reaction Cu(dmap)2* → Cu(dmap)* + dmap* on Al/Cu-terminated θ-CuAl2(101), dmap: 1-dimethylamino-2-propoxide by r²SCAN+rVV10//rev-vdW-DF2 (remark: the same calculation in rev-vdW-DF2 missed its lab check; it probably has a faster way to split) => energy of the transition state relative to the gas-phase reactant -4.10 eV
hydrogen interstitial (H_i) in the vicinity of the Si(001)–SiO$_2$ interface (structural model 2), 3.9 Å into the amorphous SiO2 from interface 1, bonded to 1 H at charge +1, bonded to 1 H at charge -1 by hybrid DFT (HSE06) (remark: one site in one model; its rebonding leaves an atom further out short of a bond; the defect moves or rebonds away from this site; this method missed its lab check) => isotropic Si-29 hyperfine coupling of the atom with the most spin (charge state 0) -232.9 MHz
reaction Mo((CH3)3CN)(N(CH3)2)2* → Mo((CH3)3CN)(N(CH3)2)* + N(CH3)2* on Mo/N-terminated β-Mo2N(001) by harmonic transition-state theory on RPBE//rev-vdW-DF2 (remark: the program warned about an electronic state; only an estimate, as no saddle converged) => log10 of the forward rate constant in s⁻¹ (200 °C) 9.7, log10 of the forward rate constant in s⁻¹ (300 °C) 10.3, log10 of the forward rate constant in s⁻¹ (400 °C) 10.7, log10 of the backward rate constant in s⁻¹ (300 °C, per site at unit coverages) 5.4
zincblende gallium monoarsenide, Te at the As position paired with a vacancy on the Ga sublattice, charge 0, spin 1, about C3v symmetry, nucleus: Ga with 4 As at 2.45 to 2.46 Å, 4.82 Å from the atom with the most spin, mean of 6 alike by PBEsol on HSE06 geometries (remark: the ground state is unsure; probably depends on the cell's size) => net spin on the atom (in its Voronoi cell) 0.001 electrons
OH-terminated SiO$_2$(101) (α-cristobalite, single silanols, 4.9 OH nm⁻²), etch step (*O)HfF3 + H2O(g) → *OH + HfF3(OH)(g) (H2O breaking the last Hf-O back bond; once the site has reacted with 2 HF; Hf in place of the reacting Si atom; the site also has a dative bond to *OH), 1.63 nm² cell by r²SCAN+rVV10 (remark: the reference surface relaxed to a lower form; the saddle covers only part of the step) => change in the cell's outward dipole (at the transition state, from the surface before the step) -0.12 e Å
Si(110) slab with H atoms on the remaining surface sites, band of the bend of SiH bonded to Ge and two Si (2 modes per cell) at the reacting site before the step Br* + H* → HBr(g) (at two bonded surface atoms (Ge-Br and Ge-H)), 1.3 nm² cell by rev-vdW-DF2 => harmonic wavenumber (intensity-weighted mean) 601 cm-1
a 5-atom Pd cluster on θ-TaN(0001), with a full layer of NH in the places of the next N, lowest form found, unreacted with the surface by RPBE (remark: the same calculation in r2SCAN+rVV10 missed its lab check; a lower flat form between the capping groups may have been missed; rests on an intact structure that is metastable against reacting with the surface; a cluster changed between flat and heaped in this method; an idealized termination) => energy to split into adsorbed clusters of 3 and 2 atoms 2.47 eV
SiF$_4$* → SiF$_3$* + F* on Si-terminated HfSi(210) (b < c < a) by RPBE//rev-vdW-DF2 (remark: not checked against measurements) => reaction energy (each species adsorbed separately) -0.75 eV
substitutional N on the O site in amorphous Ga-Zn-O (Ga:Zn = 1:1), at an O site originally bonded to Ga at 1.85 Å, Ga at 1.89 Å, Zn at 2.12 Å, Zn at 2.25 Å by HSE06 (relaxed in HSE06) (remark: a learned potential made the glass; not checked against measurements, and a related check on crystals missed; one site in one model) => reaction energy of filling the O vacancy (negative if favourable) (from ½N2, charge 0 when empty and -1 when filled, Fermi level at the conduction band minimum) -0.53 eV, reaction energy of filling the O vacancy (negative if favourable) (from ½N2, charge +2 when empty and -1 when filled, Fermi level at the conduction band minimum) -1.60 eV
V atom occupying an Nb site in amorphous NbN, mean over sites by RPBE on r²SCAN geometries (remark: not checked against measurements; a learned potential made the glass; sites were chosen for an easy hop of the host's atom) => binding energy to a neighbouring Nb vacancy (positive if they attract) -0.07 eV, barrier to hop into a neighbouring Nb vacancy 1.02 eV, activation energy of the vacancy hop relative to Nb's own (barrier difference less binding) -0.36 eV
clean α-Al$_2$O$_3$(1-102) slab, C atom (bonded to 3 H and O) of intact adsorbed MeOH, coverage 0.82 per nm² by r²SCAN on r²SCAN+rVV10 geometries => Bader charge of C (ground state) 0.50 e, Bader charge of C (with the core hole, counting its charge) -0.59 e, adsorbate's gain of Bader electrons with the core hole (which overstates the charge transfer) 0.13
the second intermediate in the aqueous cleavage of the Si-Si bond of SiF2-Si on an edge of a ten-atom cage cut from silicon and capped with H, as on a (100) face (a cluster model of silicon) by acid hydrolysis with H3O⁺, 3 further explicit waters, etchant at 1 mol/L, associative path; at this point: adduct by ωB97M-V/SMD//B3LYP-D4 => Si-Si Wiberg bond order (bond to the leaving group) 0.90, intrinsic atomic orbital charge on the central Si 1.20 e, intrinsic atomic orbital charge on the leaving Si -0.03 e, Si-O Wiberg bond order (new bond) 0.65
Ir/Ag(110) (single adatom) by transition-state theory on r²SCAN+rVV10 (remark: this method missed its lab check on barriers; the adatom is metastable, as it's lower once it enters or rearranges the surface; functionals disagree on its spin) => rate per path of hopping in the second easiest direction (25 °C) 4e-20 s⁻¹, rate per path of hopping in the second easiest direction (100 °C) 1e-13 s⁻¹, rate per path of hopping in the second easiest direction (250 °C) 2.2e-06 s⁻¹, rate per path of hopping in the second easiest direction (400 °C) 0.024 s⁻¹
a 3-atom Nb cluster on Cu(100), lowest form found, unreacted with the surface by DFT (PBEsol) (remark: the same calculation in r2SCAN+rVV10 missed its lab check; the program warned about an electronic state) => binding energy per atom against free atoms (positive if bound) 6.01 eV
Cr at the Σ17 (530)[001] symmetrical tilt grain boundary in body-centred cubic Mo, one solute atom per 0.87 nm² by DFT (PBEsol) (remark: only its sign in r2SCAN was checked against measurements) => Rice-Wang change in the work of separation per solute atom (negative if embrittling) (solute left where the cleavage finds it) 0.56 eV
amorphous In-Ga-O with In:Ga = 3:1, O atom (bonded to 2 In and 1 Ga at 1.88 to 2.14 Å), defect-free, quenched sample 6 by HSE06 on r²SCAN geometries (remark: such values missed their lab check; a learned potential made the glass) => quadrupole coupling C_Q of ¹⁷O 4.91 MHz
monoclinic hafnium(IV) oxide, H at an interstitial site paired with a native O interstitial, net spin 0 μB at charge +1 and 1 μB at charge 0, in a metastable form at charge 0 by HISS (remark: one charge is never the lowest (negative U)) => mass-weighted displacement ΔQ between the charge states (+1/0) 4.51 amu^½ Å, largest displacement of an atom between the charge states (+1/0) 0.46 Å
Al$_3$Pt$_2$ (P-3m1, no. 164), unsupported 1.48-nm-thick nanosheet with (01-12) faces, made, 21 atomic layers, 300 K, current along [2-1-10], by projection on atomic spheres by DFT (r2SCAN) => share of the ballistic conductance (layer 1 from the top, Al) 1.4 %, share of the ballistic conductance (layer 2 from the top, Al/Pt) 14.4 %, share of the ballistic conductance (layer 3 from the top, Al) 1.5 %, share of the ballistic conductance (layer 4 from the top, Al) 0.9 %, share of the ballistic conductance (layer 5 from the top, Al/Pt) 11.9 %, share of the ballistic conductance (layer 6 from the top, Al) 0.8 %
amorphous Ga-Zn-O with Ga:Zn = 2:1, O atom (bonded to 2 Ga and 1 Zn; 3.51 Å from the defect) at an O vacancy (charge +2; the missing O was bonded to 2 Ga and 1 Zn; nearest metals Zn at 2.2 Å, Ga at 2.7 Å, Ga at 3.3 Å, Ga at 3.5 Å and Zn at 3.5 Å) by LAK on r²SCAN geometries (remark: such values missed their lab check; a learned potential made the glass) => quadrupole coupling C_Q of ¹⁷O 4.44 MHz
cubic La2O3 (Ia-3), N on O's site by DD-RSH-CAM (remark: this charge state isn't settled) => distance from the N atom to its nearest neighbour, O (charge +5) 1.22 Å, displacement of the N atom from the lattice site (charge +5) 2.43 Å, distance from the N atom to its nearest neighbour, O (charge +4) 1.33 Å, displacement of the N atom from the lattice site (charge +4) 2.38 Å, distance from the N atom to its nearest neighbour, O (charge +2) 1.37 Å, displacement of the N atom from the lattice site (charge +2) 1.90 Å
fluorinated m-ZrO$_2$(-111) with 18.0 F/nm², top Zr atom (originally bonded to 6 F; already out on the surface, 6.4 Å from its lattice site) carrying 4 hfac (the surface has 4 F fewer), in a rebuilt form of the surface, 1.33 nm² cell by r²SCAN+rVV10 (remark: crowded by its periodic images; the surface has many rebuilt forms, and lower ones may exist; the surface is metastable, as it has a lower form) => Bader charge of the Zr atom 2.81 e, total Bader charge of the ligands -2.75 e, outward displacement of the Zr atom 1.01 Å, length of the Zr atom's shortest bond to the surface 2.11 Å, number of the Zr atom's remaining bonds to the surface 1
bare GaN(10-10), surface Ga atom (bonded to 3 N, and to O of the adsorbate; 0.1 Å below the adsorbate-free surface's top heavy atom) beside adsorbed atomic O, coverage 1.01 per nm² by r²SCAN ΔSCF on r²SCAN+rVV10 geometries (remark: its lab check passed, but had no case like this) => core-level Ga 2p3/2 binding-energy shift (relative to the substrate's own line) 0.45 eV, initial-state part of the Ga 2p3/2 shift (relative to the substrate's own line) 0.21 eV, final-state (screening) part of the Ga 2p3/2 shift (relative to the substrate's own line) 0.24 eV
a-InGaZnO (In:Ga:Zn = 1:3:6), O atom (bonded to 1 In, 1 Ga and 1 Zn; 2.95 Å from the defect) at an O vacancy holding two H (charge 0; as two H on metals; the missing O was bonded to 3 In and 1 Zn; nearest metals Zn at 2.3 Å, In at 2.3 Å, In at 2.4 Å, In at 2.5 Å and In at 3.0 Å) by LAK on r²SCAN geometries (remark: such values missed their lab check; a learned potential made the glass) => quadrupole coupling C_Q of ¹⁷O 4.53 MHz
zircon-type hafnium(IV) silicate, Si on the Hf site paired with a vacancy on the Hf sublattice, charge 0, spin 1, about C1 symmetry by DD-PBE0 on HSE06 geometries => net spin on all the Hf atoms -0.02 electrons, net spin on all the O atoms 2.03 electrons, net spin on all the Si atoms -0.01 electrons
gaseous IrCp(CO)(thf), name: carbonyl(cyclopentadienyl)(tetrahydrofuran)iridium by binary-encounter-Bethe (BEB) theory on Hartree-Fock orbitals with an ωB97M-V threshold (remark: not checked against measurements) => peak total electron-impact ionization cross section 31.4 Å², electron energy at the peak of the ionization cross section 78 eV
gaseous Fe(CO)(NO), name: carbonyl(nitrosyl)iron by binary-encounter-Bethe (BEB) theory on Hartree-Fock orbitals with an ωB97M-V threshold (remark: not checked against measurements; its ionization threshold is unsure; spin-contaminated) => total electron-impact ionization cross section at 10 eV 0.303 Å², total electron-impact ionization cross section at 12 eV 0.636 Å², total electron-impact ionization cross section at 15 eV 1.21 Å²
aqueous cleavage of the Ga-O bond of Ga(OH)2(H2O)-OZn(OH)(H2O)2 (a cluster model of an oxide of In, Ga, Zn or Sn, such as IGZO or ITO) by oxalic acid, 3 further explicit waters, etchant at 1 mol/L, a path on which the metal first binds the new group by ωB97M-V/SMD//B3LYP-D4 (remark: this method missed its lab check; the metal has fewer neighbors than in many solids, so may react far more easily than its film; the metal may hold too few waters; ωB97M-V's barriers on metals are below measured ones; forms with a further bridge, which can be much lower, were left out) => Gibbs energy barrier at 25 °C (largest rise from the reactants or any minimum reached first) 53.7 kJ/mol, log10 of the Eyring rate per bond in s⁻¹ (25 °C, 1 mol/L of etchant) 3.4
the reaction Rh(hfac)(CO)2(g) + 5/3 O3(g) → Rh(s) + 5/2 CF2O(g) + 2 CO2(g) + 5/2 CO(g) + HF(g), hfac: hexafluoroacetylacetonate by ωB97M-V with measured sublimation enthalpies (remark: this method missed its lab check) => reaction enthalpy at 298 K -13.41 eV
anion-doped polar o-ZrO$_2$ with 3.12% of the anion sites occupied by N and 1.56% of the O sites vacant as charge compensation, (001) film at +2% biaxial strain, Zr32O61N2 cell, uniform polarization reversal with the polar and spacer layers swapping roles by DFT (LDA) (remark: not checked against measurements) => switching barrier 36.2 meV per formula unit, energy of the reversed state relative to the start, with the dopants left in place 28.0 meV per formula unit, spontaneous polarization (half the charge switched along c) 47.7 μC/cm²
monoclinic zirconium(IV) oxide, Bi at the Zr position, charge 0, spin 1/2, about C1 symmetry, nucleus: Bi with 7 O at 2.13 to 2.43 Å, part of the defect and with the most spin by hybrid DFT (HSE06) (remark: this charge is never the stable one; the isotropic part lacks core polarization) => principal ²⁰⁹Bi hyperfine value (smallest in size) 29509 MHz, principal ²⁰⁹Bi hyperfine value (middle in size) 29535 MHz, principal ²⁰⁹Bi hyperfine value (largest in size) 29596 MHz
interstitial W in porous organosilicate glass (SiCOH) (methyl:Si ratio 2:3), charge 0, mean over cells' lowest sites by DD-PBE0 on r²SCAN geometries (remark: not checked against measurements; the glass is a bond-switching model; this method may prefer other sites) => solution energy (against a free W atom) -1.55 eV
exchange reaction ScBr$_3$(g) + SiH(CH$_3$)$_3$(g) → ScHBr$_2$(g) + SiBr(CH$_3$)$_3$(g) by PBE0-D3(BJ)//ωB97X-D3(BJ) (remark: not checked against measurements) => reaction enthalpy at 298 K 111.3 kJ/mol